First-principles data

According to DFT (r2SCAN), a tetragonal Ta2Au(110) slab (P42/mnm, tetragonal) (Ta6Au2 termination above TaAu2) has a workfunction of 4.36 eV.